DFT results

Formula	Space group	Case	Method	Remark	Result
CSi7	P-4m2, No. 115	-1.6% biaxial strain in the (110) plane	r2SCAN	-	electronic DOS in a window of about ±0.2 eV centered on the Fermi energy 0.028 states/eV per atom; energy difference ΔE with respect to the unstrained lattice 6.158 meV per atom; direction-averaged in-plane stress σip (positive for tension) -3.616 GPa
PdPt6Ti	P4/mmm, No. 123	at 15 GPa	PBEsol	-	electronic DOS in a window of about ±0.2 eV centered on the Fermi energy 0.854 states/eV per atom
AuGe2NiY	I-4m2, No. 119	on the lattice of YCuNiGe2	r2SCAN+rVV10	-	electronic DOS in a window of about ±0.2 eV centered on the Fermi energy 0.358 states/eV per atom
ordered Al0.5Ga0.5Pd	Cmcm, No. 63	-	r2SCAN+SOC	-	electronic DOS in a window of about ±0.2 eV centered on the Fermi energy 0.300 states/eV per atom
FePt5	Cmmm	-	HSE06	-	electronic DOS in a window of about ±0.2 eV centered on the Fermi energy 0.364 states/eV per atom; spin polarisation near the Fermi level -29.52 %; largest single-site spin moment (m_max) 3.804 μB
AlB3P2Sb2	Cmm2	at 6 GPa	r2SCAN+SOC	-	electronic DOS in a window of about ±0.2 eV centered on the Fermi energy 0.023 states/eV per atom
Ga2Se3	R-3c, No. 167	-	PBEsol	-	electronic DOS in a window of about ±0.2 eV centered on the Fermi energy 0.079 states/eV per atom
Co2AlSi2	P-3m1	+1% biaxial strain in the (0001) plane	HSE06	-	electronic DOS in a window of about ±0.2 eV centered on the Fermi energy 0.229 states/eV per atom; energy difference ΔE with respect to the unstrained lattice 2.753 meV per atom; direction-averaged in-plane stress σip (positive for tension) 3.712 GPa
Al4CuNi3	Cmmm, No. 65	-	r2SCAN	-	electronic DOS in a window of about ±0.2 eV centered on the Fermi energy 0.307 states/eV per atom
CeGa6Ir2La	Amm2, No. 38	-1% biaxial strain in the (001) plane	HISS	-	electronic DOS in a window of about ±0.2 eV centered on the Fermi energy 0.540 states/eV per atom; energy difference ΔE with respect to the unstrained lattice 1.355 meV per atom; direction-averaged in-plane stress σip (positive for tension) -1.143 GPa
Li2PdGa	F-43m	-	LDA	-	electronic DOS in a window of about ±0.2 eV centered on the Fermi energy 0.351 states/eV per atom; ⟨vF⟩ 8.703 10⁵ m/s
InPt2Si2	C2/m, No. 12	-	r2SCAN	-	electronic DOS in a window of about ±0.2 eV centered on the Fermi energy 0.232 states/eV per atom
ordered Sn0.375Ge0.625	P-4m2, No. 115	-	vdW-DF-C09	-	electronic DOS in a window of about ±0.2 eV centered on the Fermi energy 0.053 states/eV per atom
ordered AgSn0.5Ge0.5As	P1, No. 1	-	PBEsol	-	electronic DOS in a window of about ±0.2 eV centered on the Fermi energy 0.237 states/eV per atom
NaO3	P2_1, No. 4	+1% uniaxial strain along [001], other dimensions held	OFR2	-	electronic DOS in a window of about ±0.2 eV centered on the Fermi energy 1.157 states/eV per atom
PtMn	R-3m	-	PBEsol	not the ground state; doubtful	electronic DOS in a window of about ±0.2 eV centered on the Fermi energy 1.271 states/eV per atom; ⟨vF⟩ 3.287 10⁵ m/s